Simulation summary

crystal & symmetry & method & formation energy [eV/atom] \\
\hline
tetragonal YTi$_{2}$Ru$_{3}$ intermetallic & P4/mmm & DFT (r2SCAN) & -0.63 \\
Hf3Se2 & I4/mmm & DFT (LDA) & -1.01 \\